N:Hf$_{0.5}$Zr$_{0.5}$O$_2$ (antipolar Pbca, N on 3.12% of anion sites, compensating V_O on 1.56% of O sites), -2% biaxial strain relative to the polar phase's (001) plane, lowest-energy orientation for this phase, one Hf$_{16}$Zr$_{16}$O$_{61}$N$_2$ SQS cell by DFT (PBEsol) (remark: not checked against measurements) → shortest pseudocubic lattice parameter 4.935 Å, intermediate pseudo-cubic cell parameter 5.134 Å, largest of the three pseudocubic cell lengths 5.244 Å
HfZrO$_4$ in #7, substitutional C impurity at the O site complexed with a substitutional Sr impurity at the Hf site, chemically ordered alloy, most stable configuration at every charge state by HSE06 hybrid DFT (remark: its two charges lie on unlike sites or axes; not checked against measurements) → acceptor ionization energy (-/0) 3.41 eV, dε(0/-1)/dP, referenced to the VBM -7 meV/GPa, linear pressure coefficient of E$_{CBM}$ − ε(0/-1) 18 meV/GPa
InGaZnO$_4$ in the amorphous phase, O atom (bonded to 1 Ga and 2 Zn; to 1 In, 1 Ga and 2 Zn without the defect; 3.21 Å from the defect) at interstitial H (charge -1; as a hydroxyl; nearest metals Ga at 2.6 Å, Ga at 2.7 Å, In at 2.9 Å, Ga at 3.0 Å and Ga at 3.4 Å) by r2SCAN meta-GGA (remark: such values missed their lab check; a learned potential made the glass; metals trap two of the electrons, and in HSE06 such forms are almost never as stable as charge +1; includes a lasting rearrangement of the glass) → ¹⁷O NMR quadrupolar coupling parameter C_Q -4.56 MHz, EFG tensor asymmetry 0.56
clean Ir(111) single-crystal surface, ordered monolayer of the thiol C6H6S (R-SH → RS* + ½ H2, R = phenyl), 5.24 molecules per square nanometre, with 2 in the computational cell by rev-vdW-DF2 → average number of bonds to the surface 3 per molecule, average S(molecule)–Ir(surface) bond distance 2.41 Å
cation-deficient wurtzite ZnO with 6.25% of cation sites vacant to compensate Sc on 12.5% of cation sites, 0 GPa, Zn$_{39}$Sc$_6$O$_{48}$ quasirandom supercell, single configuration by r2SCAN meta-GGA (remark: the same calculation in r2SCAN+rVV10 missed its lab check) → ε$_∞$ perpendicular to c 4.00, ε$_∞$ parallel to c 4.06
vapor-phase ligand metathesis of TiHF$_3$ with SiH$_4$ giving TiH$_2$F$_2$ and SiH$_3$F by transition-state theory with Eckart tunneling on PW6B95-D3(BJ)//ωB97X-D3(BJ) (remark: not checked against measurements) → log10 of the bimolecular rate constant in cm³/(molecule·s) at 100 °C (high-pressure limit) -24.9, log10 of the bimolecular rate constant in cm³/(molecule·s) at 200 °C (high-pressure limit) -22.3, log10 of the bimolecular rate constant in cm³/(molecule·s) at 300 °C (high-pressure limit) -20.7, log10 of the bimolecular rate constant in cm³/(molecule·s) at 400 °C (high-pressure limit) -19.5
TiSi in #62, Zn diffusion by exchange with a vacancy, replacing silicon, paired with a silicon vacancy, with b < c < a by optB86b-vdW on r²SCAN geometries (remark: not checked against measurements; activation energies built on it missed their lab check) → migration energy along [100] 2.82 eV, upper-bound activation energy for migration in three dimensions 2.90 eV, highest transition-state energy among the impurity hops, referenced to the ground-state impurity–vacancy complex 2.67 eV
dissociation of adsorbed SiH$_2$I into adsorbed SiH$_2$ and adsorbed I on the Si-terminated (021) surface of ZrSi$_2$ (c < a < b setting) by rev-vdW-DF2 → silicon-iodine distance in the activated complex (bond being broken) 3.25 Å, magnitude of the TS imaginary frequency with the slab atoms held fixed 94 cm⁻¹, Bader charge on the adsorbate in the transition state (net) -0.77 e, zero-point vibrational energy correction to the forward reaction barrier -0.06 eV
α-Al2O3 in R-3c, Cl on O's site next to Zn on Al's site, in its lowest form at each charge by HSE06 hybrid DFT (remark: not checked against measurements) → transition level ε(0/+) measured from the VBM 0.79 eV, dε(+1/0)/dP, referenced to the VBM -9 meV/GPa, linear pressure coefficient of E$_{CBM}$ − ε(+1/0) 60 meV/GPa
dissociation of adsorbed HF into F and H on the mixed Al/Ir-terminated (110) surface of IrAl at a precoverage of 11.7 F per nm², slab cell with a surface area of 1.02 nm² by RPBE//rev-vdW-DF2 (remark: the layer has a lower arrangement that the search missed; the surface itself rearranges; counts from the reactant's rearranged layer; the top may be too high, as its layer is in a higher form than the reactant's; may include a further rebuilding of the surface) → transition-state destabilisation relative to the clean surface, both energies referenced to the gas (positive = less stable) 0.51 eV
Ge(100)-(2×1):Br with one Br per dimer atom, etch step (*Ge)2(*GeBr)GeBr + F2(g) → (*Ge)2GeBrF + *GeBrF (F2 breaking the Ge-Ge dimer bond), A$_{cell}$ = 1.28 nm² by r²SCAN+rVV10 (remark: not checked against measurements) → pre-reaction adsorption energy (negative = favorable) -0.19 eV, product energy relative to the separated reactants -5.60 eV, ΔE$_{rxn}$ (separated reactants → product, best site found) -6.35 eV
baddeleyite (ZrO$_2$), substitutional Pd impurity at the Zr site, charge -3, spin 1/2, about C1 symmetry, nucleus: Zr with 7 O at 1.96 to 2.31 Å, 3.69 Å from the atom with the most spin by DD-PBE0 on HSE06 geometries (remark: hardly checked against measurements for such a metal; the isotropic part lacks core polarization) → b(⁹¹Zr) (axial hf coupling, A∥ = a + 2b) 0.53 MHz
dissociation of adsorbed AlH$_3$Br into AlH$_3$* and Br* on Al-terminated ZrAl$_3$(110) (D0₂₃ structure) by RPBE//rev-vdW-DF2 → E$_a$ from the adsorbed reactant 0.12 eV
conversion of one WCl$_6$(g) with 3 HCHO(g) to W(s), releasing 3 CO(g) and 6 HCl(g) by CCSD(T) with measured sublimation enthalpies → ΔH_298K for the reaction -0.22 eV
amorphous oxide with a metal composition of In:Ga:Zn = 1:2:1, In atom (bonded to 6 O; 3.96 Å from the defect) at interstitial H (charge +1; as a hydroxyl; nearest metals Ga at 2.5 Å, Zn at 2.5 Å, Zn at 2.6 Å, In at 2.8 Å and Ga at 3.0 Å) by LAK on r²SCAN geometries (remark: such values missed their lab check, which had only other elements; a learned potential made the glass) → ¹¹⁵In nuclear quadrupole coupling constant (C_Q) 182 MHz
zinc-blende ZnS(110), with one H2S for each top Zn, a third of them split into SH and H, recoil ejection of Zn(SH) from the surface, kick along the outward normal to the group Zn(SH) as a whole, which has 3 Zn-S bonds to the surface and whose Zn lies 2.71 Å below the highest atom, 1.22 nm² cell at 0 K, one trajectory after a recoil of 10.83 eV by r²SCAN molecular dynamics → perpendicular kinetic energy E$_⊥$ of Zn(SH) at 12.85 fs 10.27 eV, perpendicular kinetic energy E$_⊥$ of Zn(SH) at 22.99 fs 9.45 eV, perpendicular kinetic energy E$_⊥$ of Zn(SH) at 35.73 fs 8.28 eV, perpendicular kinetic energy E$_⊥$ of Zn(SH) at 48.92 fs 7.08 eV, perpendicular kinetic energy E$_⊥$ of Zn(SH) at 62.12 fs 6.00 eV, perpendicular kinetic energy E$_⊥$ of Zn(SH) at 77.52 fs 4.92 eV